Calculated properties

| formula | symmetry | system | theory | remark | result |
|---|---|---|---|---|---|
| OsAl | Pm-3m | I migration by the interstitial mechanism, at rest I takes a site of Al and pushes that atom out, under 1 bar of I2, as if the solution stayed dilute and no compound formed | RPBE + harmonic transition-state theory on rescaled r2SCAN geometries and vibrations | not checked against measurements; the lowest interstitial has a host atom off its site, which may take a high barrier to reach; the small cell strains the interstitial, raising its energy; the small cell strains the saddle, raising its energy; one saddle of the network is mostly a move of host atoms, with an assumed prefactor; reaching this path from the most stable site may cost more | log₁₀ of the permeability Φ (atoms m⁻¹ s⁻¹) at 100 °C -133.4; log₁₀ of the permeability Φ (atoms m⁻¹ s⁻¹) at 400 °C -66.4; log₁₀ of the permeability Φ (atoms m⁻¹ s⁻¹) at 800 °C -35.3 |
| MgZn3Se4 | #215 | Re_Zn, atomically ordered alloy | G0W0@r2SCAN + r2SCAN relaxation energies | spin-orbit coupling matters here, and is left out; less sure for a partly filled d or f shell; the host's gap may be too narrow; not converged with the cell's size; not checked against measurements | (+2/+1) charge transition level above the VBM 1.10 eV |
| dissociation of gaseous Ga(SiCl3)Cl2 into GaCl2 and SiCl3 | - | - | CCSD(T)//ωB97X-D3(BJ) | not checked against measurements | dissociation energy at 0 K 2.92 eV |
| In–O bond scission in In(OH)F(H2O)-OIn(OH)2(H2O), a molecular model of In2O3, via acidic hydrolysis with H3O⁺ in water | - | hydrolysis reaction, 3 additional explicit waters, etchant concentration 1 mol/L | PBE0-D3(BJ)/SMD//B3LYP-D4 | this method missed its lab check; includes the metal's uptake of water; the metal may hold too few waters; forms with a further bridge, which can be much lower, were left out | free energy change from the separate reactants to the In-O bond-breaking transition state at 25 °C -39.0 kJ mol⁻¹; ΔG(separated reactants → product complex) at 25 °C -58.7 kJ mol⁻¹ |
| neighbouring Nb_Mo + Cl_S defect pair in a free-standing 2H-MoS2 monolayer | - | - | HSE06 | such sites, shapes and spins missed their lab check | net spin magnetic moment (q = +1) 1 μB; shortest Nb–S interatomic distance at charge +1 2.41 Å; QB(Nb) at q = +1 1.73 e; shortest Cl–Mo interatomic distance at charge +1 2.46 Å; QB(Cl) at q = +1 -0.54 e; net spin magnetic moment (q = 0) 0.0 μB |
| surface decomposition of SiF2CH3* to SiFCH3* + F* on the Si termination of Mo5Si3(110) | - | - | harmonic transition-state theory on r2SCAN+rVV10//rev-vdW-DF2 | the same calculation in rev-vdW-DF2 missed its lab check on barriers | log10 of the rate constant of the forward reaction in s⁻¹ at 200 °C 7.0; log10 of the rate constant of the forward reaction in s⁻¹ at 300 °C 8.0; log10 of the rate constant of the forward reaction in s⁻¹ at 400 °C 8.7; log₁₀(k_−1/s⁻¹), reverse step, per site with θ = 1 for each reacting adsorbate, T = 300 °C 9.0 |
| BPSG (Si28B6P4O75 model, Si:B:P = 14:3:2) | - | one NO molecule, at one cell's bottleneck, in a ring of 7 Si, 1 B, 1 P and 9 O atoms, centred 2.21 Å from the nearest atom of the undisturbed glass, closest contact N to B 2.52 Å | transition-state theory on r2SCAN+rVV10 | not checked against measurements; the glass is a bond-switching model; the search can miss sites where the gas takes an electron or reacts; uncertain by an order of magnitude or more; a real film may be far more permeable | common logarithm of that cell's permeation coefficient in mol/(m s Pa) for a dilute gas at 25 °C -22.7; common logarithm of that cell's permeation coefficient in mol/(m s Pa) for a dilute gas at 200 °C -20.0; common logarithm of that cell's permeation coefficient in mol/(m s Pa) for a dilute gas at 400 °C -18.5; common logarithm of that cell's permeation coefficient in mol/(m s Pa) for a dilute gas at 900 °C -16.9 |
| hydroxylated α-cristobalite SiO2(101) (single silanols, 4.9 OH/nm²) | - | band of the Si-O stretch of OH bonded to Si (one mode per cell) at the reacting site after the step O-H* + Hf(NEt2)4 → O-Hf(NEt2)3* + HNEt2, A_cell = 1.6 nm² | rev-vdW-DF2 | the product may have lower forms | average interatomic distance in the bonds that stretch 1.621 Å |